Calculated properties

| formula | symmetry | system | method | remark | result |
|---|---|---|---|---|---|
| a-SnO2 | - | reaction Sn-O + H2O → Sn-OH + H-O of one molecule with one Sn-O bond, a single typical 2.22 Å bond between the attacked Sn (bound to 7 O) and the leaving O (bound to 3 Sn, angles to the bond 113° and 139°) | r2SCAN on r2SCAN+rVV10 geometries | barely checked against measurements; a learned potential made the glass; other bonds change too; probably about 0.2 eV too low, to judge by coupled cluster on molecules; the search is unsure in glasses with a metal; the attacked bond doesn't fully break | activation barrier (from the molecule's lowest state beside the bond) 1.36 eV |
| PbZrO3 | Pbam | B on Zr's site | r2SCAN with HSE06 band edges | the host's gap is unsure; the carriers probably lie mostly on the host's atoms; this method missed its lab check | transition level above valence band (+1/-1) 0.73 eV; transition level below conduction band (+1/-1) 3.12 eV |
| amorphous SiO2 surface with 4.1 OH groups per nm² | - | band of the symmetric N-C stretch of CH3 bonded to N (one mode per cell) at the reacting site after the step O-H* + SiMe3(NMe2) → O-SiMe2(NMe2)* + CH4, supercell cross-section 1.5 nm² | rev-vdW-DF2 | such values missed their lab check in r2SCAN+rVV10; one small patch, and a learned potential made the glass; the product may have lower forms | harmonic wavenumber 912 cm-1 |
| SiH3Cl* dissociation to SiH3* + Cl* on the (111) face of Si-terminated CoSi2 carrying 1.3 ⁱPr-amd per nm² | - | 1.49 nm² cell, iPr-amd: N,N'-diisopropylacetamidinate | rev-vdW-DF2 | this method missed its lab check on clean surfaces' barriers | activation barrier from the adsorbed reactant 0.84 eV; reverse activation barrier from the separately adsorbed products 1.54 eV; energy of the transition state relative to the gas-phase reactant 0.46 eV |